Within HSE03, monoclinic CrPt₅ (Pm) (+2.4% strain along the [010] axis, no transverse cell relaxation) is found to have a calculated band gap of 0.00 eV.
BaSiAs2O8 (C2/m) was studied in HSE, where its formation enthalpy equals -2.08 eV/atom.
Within HSEsol, hexagonal germanium carbide (GeC) (P6₃/mmc) (uniaxial strain ε = -3.6% along [0001]) is found to have a calculated smallest valence-to-conduction band gap at the same k-point of 0.891 eV.
Within r²SCAN, tetragonal ordered MnS₀.₅Te₀.₅ (I4̄2d) (remark: not the ground state) is found to have a B_0 of 53 GPa.
Within r²SCAN, rhombohedral ordered In₀.₅Ga₀.₅As (R3̄m) is found to have a density of 6.631 g cm⁻³ and a nearest-neighbor distance averaged over all atoms of 2.717 Å.
monoclinic ZrPtS₄ (P2/m) (uniaxial strain ε = -0.5% along [001]) was studied in r²SCAN+D3(BJ), where its calculated band gap equals 0.89 eV.
Within GGA-PBEsol, orthorhombic ordered PbS₀.₆Se₀.₄ (Immm) is found to have an average volume per atom of 26.8 Å^3/atom.
rhombohedral ordered In₀.₃₇₅Ga₀.₆₂₅As (R3m) (R3m chemical order, 25% hetero-pairs) was studied in GGA-PBEsol, where its relative energy vs. the R3m ordering with 38% heteroatomic pairs equals -0.410 meV atom⁻¹.